Calculated properties

formula & symmetry & system & theory & density of states within about 0.4 eV of the Fermi level [states/eV per atom] \\
\hline
Pt3HfTeSe7 & P3m1, no. 156 & P = 1 GPa & r²SCAN+rVV10 & 0.242 \\
Cd2InSn & P21/m & on the lattice of Ag2InSn & DFT-LDA & 0.367 \\